First-principles data

When Gd2PdPt3Sn2 (P3m1) is calculated with DFT-r2SCAN, the states at Fermi level with spin-orbit coupling is 0.46 per eV per atom.
When MoRhIr4 (Cmmm) is calculated with DFT-r2SCAN, the bulk modulus is 348 GPa.
We ran DFT-r2SCAN on TaNi4Ga (C2/m) and found that its interband ε2 (0.5 eV) is 81, its interband ε2 (0.75 eV) is 56, its interband ε2 (1 eV) is 40, its interband ε2 (1.25 eV) is 27, its interband ε2 (1.5 eV) is 21 and its interband ε2 (2 eV) is 17.
When PdAg2Au3 (Fddd) is calculated with DFT-r2SCAN, the formation energy is -0.1 eV per atom.